| Crystal | Symmetry | observed | Functional | Result |
|---|---|---|---|---|
| trigonal Ta2Nb | P-3m1 | - | DFT (r2SCAN) | bulk resistivity times mean free path along the axis where the product is largest 5.96 ×10⁻¹⁶ Ω m² |
| rhombohedral Rb3Pu3TaSe8 | R-3m | - | r²SCAN+rVV10 | local magnetic moment on Pu 4.86 μB; local magnetic moment on Ta 0.55 μB |
| tetragonal RhPdSb | P4/nmm | - | DFT (r2SCAN) | imaginary part of the dielectric constant due to interband transitions at 0.5 eV 15; imaginary part of the dielectric constant due to interband transitions at 0.75 eV 16; imaginary part of the dielectric constant due to interband transitions at 1 eV 21; imaginary part of the dielectric constant due to interband transitions at 1.25 eV 32; imaginary part of the dielectric constant due to interband transitions at 1.5 eV 55; imaginary part of the dielectric constant due to interband transitions at 2 eV 25 |
| hexagonal W2Mn3Fe | P63/mmc | - | DFT (r2SCAN) | D(E_F) with spin-orbit interaction 0.61 per eV per atom; E_coh (SOC) 4.79 eV/atom |
| tetragonal Ca2Mn2As2N | I4/mmm | - | DFT (r2SCAN) | E_form -1.02 eV/atom |
| orthorhombic YNi2Ga | Pmma | - | DFT (r2SCAN) | R(450 nm) 52 %; R(550 nm) 55 %; R(633 nm) 60 %; R(650 nm) 62 % |
| Mn5Ga2Al | I4/mmm | - | DFT (r2SCAN) | mean Bader effective charge Q_B of Mn 0.04 e; mean Bader effective charge Q_B of Ga -0.35 e; mean Bader effective charge Q_B of Al 0.48 e |
| Sr2CuAu6Sn | C2/m | - | DFT (r2SCAN) | imaginary part of the dielectric constant due to interband transitions at 0.5 eV 65; imaginary part of the dielectric constant due to interband transitions at 0.75 eV 47; imaginary part of the dielectric constant due to interband transitions at 1 eV 39; imaginary part of the dielectric constant due to interband transitions at 1.25 eV 29; imaginary part of the dielectric constant due to interband transitions at 1.5 eV 22; imaginary part of the dielectric constant due to interband transitions at 2 eV 13 |
| K3Tl3OsO8 | C2/m | - | DFT (r2SCAN) | nearest-neighbour Os–O distance 1.88 Å; nearest-neighbour Tl–O distance 2.11 Å; nearest-neighbour K–O distance 2.64 Å |
| monoclinic BaPt2In2 | C2/c | - | DFT (r2SCAN) | imaginary part of the dielectric constant due to interband transitions at 3 eV 9.0; imaginary part of the dielectric constant due to interband transitions at 5 eV 4.3 |
| monoclinic C3H10HgI3N | P21/c | - | r²SCAN+rVV10 shifted to the HSE06 gap | direct absorption onset at α = 1 μm⁻¹ 3.13 eV; computed absorption onset relative to the band gap 0.01 eV; direct absorption onset at α = 10 μm⁻¹ 3.32 eV; α_dir(589 nm) 0.00 per μm; ideal solar cell efficiency for a 0.5 μm thick absorber with direct absorption only 3.2 % |
| triclinic C7H7ClN2 | P-1 | - | r²SCAN+rVV10 | nearest-neighbour H–N distance 1.03 Å; nearest-neighbour C–H distance 1.08 Å; nearest-neighbour C–N distance 1.16 Å; distance between nearest carbon atoms 1.38 Å; nearest-neighbour H–Cl distance 2.07 Å |
| rhombohedral CsPd2S3 | R-3m | - | r²SCAN+rVV10 | nearest-neighbour Pd–S distance 2.34 Å; nearest-neighbour Cs–Pd distance 3.55 Å |
| HgCrIrO6 | C2 | - | DFT (r2SCAN) | number of electrons in occupied 5d states per Hg atom 9.8; DOS-weighted average of E − E_F over occupied Hg 5d states -5.65 eV; number of electrons in occupied 3d states per Cr atom 4.0; DOS-weighted average of E − E_F over occupied Cr 3d states -3.18 eV; number of electrons in occupied 5d states per Ir atom 6.2; DOS-weighted average of E − E_F over occupied Ir 5d states -4.93 eV |
| tetragonal Au5ZnSb | P4/mmm | - | DFT (r2SCAN) | mean ε2 over 800–2500 nm (interband only, no Drude term) 53 |
| NiAl | C2/m | - | DFT (r2SCAN) | mean Bader effective charge Q_B of Ni -1.83 e; mean Bader effective charge Q_B of Al 1.83 e |
| NbCuSi | P4/nmm | - | DFT (r2SCAN) | shear modulus 108 GPa; Young's modulus of elasticity 275 GPa; Poisson's ratio 0.27; ρ_calc 7.33 g/cm³; B 195 GPa; universal elastic anisotropy (A_U) 0.38 |
| orthorhombic CaV2B6 | Immm | - | DFT (r2SCAN) | abs. cross section per particle volume (small sphere in water, 400–700 nm) 17 μm²/μm³; abs. cross section per particle volume (small sphere in water, 700–1350 nm) 6.0 μm²/μm³ |
| La2IrAgC | P4/mmm | - | DFT (r2SCAN) | imaginary part of the dielectric constant due to interband transitions at 0.5 eV 22; imaginary part of the dielectric constant due to interband transitions at 0.75 eV 26; imaginary part of the dielectric constant due to interband transitions at 1 eV 20; imaginary part of the dielectric constant due to interband transitions at 1.25 eV 16; imaginary part of the dielectric constant due to interband transitions at 1.5 eV 21; imaginary part of the dielectric constant due to interband transitions at 2 eV 14 |
| monoclinic Y2FeGe2 | C2/m | - | DFT (r2SCAN) | bulk resistivity times mean free path along the axis where the product is largest 72.7 ×10⁻¹⁶ Ω m² |
| orthorhombic SrV2O5 | Pmmn | - | hybrid DFT (HSE06) | computed band gap E_g 3.29 eV |
| tetragonal Ca12Al14O33 (dodecacalcium hepta-aluminate) | I-4 | Ca12Al14O33 (I-43d): band gap 7.0 eV (stoichiometric insulating C12A7, approximate) | DFT (r2SCAN) | computed minimum vertical gap between the valence and conduction bands 2.26 eV |
| Pd8Sn2Te | I4/mmm | - | DFT (r2SCAN) | Pd 4d PDOS at E_F (states/eV/Pd atom) 0.30; Sn 5s PDOS at E_F (states/eV/Sn atom) 0.067; Sn 5p PDOS at E_F (states/eV/Sn atom) 0.35; Te 5s PDOS at E_F (states/eV/Te atom) 0.034; Te 5p PDOS at E_F (states/eV/Te atom) 0.67 |
| ZrCu2Zn9 | I41/amd | - | DFT (r2SCAN) | wavelength of the dip in reflectivity 460 nm; dip reflectivity R_dip 54 % |